Crystal	Symmetry	Case	Functional	Remark	Defect pairing energy (negative when pairing is favourable) [eV]
Ga6Al9As2P10Sb3	C2	middle pair	PBEsol	doubtful: the reference from which the result counts may be unsound	0.035
Mo3Sc15N16F2	P1	far pair	HSE06	doubtful: it includes the strain energy of another functional's geometry	0.675
BiPt14Si20	P1	close pair	HSE06	doubtful: it includes the strain energy of another functional's geometry	-0.052
V7Nb7Ta7C12P2	P1	close pair	r2SCAN	doubtful: the reference from which the result counts may be unsound	-1.170
Ru2Mn4Nb5Hf	Imm2	middle pair	HSEsol	doubtful: it includes the strain energy of another functional's geometry	-0.214
InSn5Ge6Si4	P1	far pair	LDA	doubtful: it includes the strain energy of another functional's geometry	0.176
TiIn7As5Sb3	Cm	middle pair	r2SCAN	doubtful: the cells may differ in a second way, such as a distortion that only some of them made, so their differences needn't come from the stated change	0.235
Ga7InAsP7	Pm	middle pair	SevenNet-l3i5 (machine-learned potential)	doubtful: the cells may differ in a second way, such as a distortion that only some of them made, so their differences needn't come from the stated change	0.028
Ta2Al2Mg4SeN7	Cm	close pair	rMS-RPBEl	doubtful: it includes the strain energy of another functional's geometry	0.297
Be13AsTe12	P-1	middle pair	r2SCAN+D3(BJ)	doubtful	0.028
Al4Ga2P5Se	Cm	far pair	GFN1-xTB (tight binding)	-	-0.087
Cu6As2PS7	P1	close pair	r2SCAN	doubtful: the reference from which the result counts may be unsound	-0.133
FeIn7Se8	Pm	middle pair	LDA	doubtful: it includes the strain energy of another functional's geometry	-0.157
V4O9Br	Cm	middle pair	r2SCAN	doubtful: it includes the strain energy of another functional's geometry	0.229
Ga3Al10Zn2P6As9	Cm	far pair	AM05	doubtful: it includes the strain energy of another functional's geometry	0.045
Mg4NiB15	Cm	middle pair	HSE06	doubtful: it includes the strain energy of another functional's geometry	-0.252
Zn4Ag4TaSc7	I4/mmm	middle pair	r2SCAN+SOC	doubtful: it includes the strain energy of another functional's geometry	-0.228
Ag4Te11SI4	P1	close pair	HSE06	doubtful: the reference from which the result counts may be unsound	-0.087
SnGa8Fr6	Cm	middle pair	r2SCAN	-	0.007
Zn8CS7	P63mc	far pair	r2SCAN	doubtful	-0.091
Al7In4GeAs10Sb2	Cm	far pair	r2SCAN+D3(BJ)-ATM	doubtful: it includes the strain energy of another functional's geometry	-0.089
Cd8LuS9	R3m	far pair	vdW-DF	doubtful: it includes the strain energy of another functional's geometry	0.310
Sn4Sc4Mg4PN11	P1	middle pair	r2SCAN+D3(BJ)	doubtful: the reference from which the result counts may be unsound	-0.174
Co2Mn27	Cm	close pair	MEAM (force field)	-	-0.460
Mo3Zr9Hf3C13F2	P1	far pair	PBEsol	doubtful: the cell, or its vacuum, may be too small for this result	-0.514
In8PCAs6	Amm2	middle pair	PBEsol	doubtful: the reference from which the result counts may be unsound	-0.099
MoCu7Au8	I4/mmm	middle pair	r2SCAN+SOC	doubtful: it includes the strain energy of another functional's geometry	-1.349
TaGa8Te7	Pm	middle pair	PET-OMAD-S (machine-learned potential)	doubtful: it includes the strain energy of another functional's geometry	-1.375
Ag2Pt4Se7S	C2	far pair	TM	doubtful: it includes the strain energy of another functional's geometry	0.043
Mg2Ac4Ni2O11N	Pm	close pair	BEEF-vdW	doubtful: it includes the strain energy of another functional's geometry	-2.524
Mo2V9ZrSi4	P1	far pair	r2SCAN	doubtful: the cells may differ in a second way, such as a distortion that only some of them made, so their differences needn't come from the stated change	-0.516
GaAl7Co2Rh2Ir4	C2/m	close pair	HSE06	doubtful: it includes the strain energy of another functional's geometry	-0.002